Calculated properties

Formula & Space group & Case & Functional & Result \\
\hline
CoCuGe2 & Pmn2_1, #31 & - & PBE & average volume per atom 14 Å^3/atom \\
AgSbTe2 & R-3m & neutral Te-on-Ag antisite, 28-atom cell & PBEsol & average outward displacement of the defect's nearest neighbors 0.160 Å; largest atomic shift in the host crystal 0.193 Å \\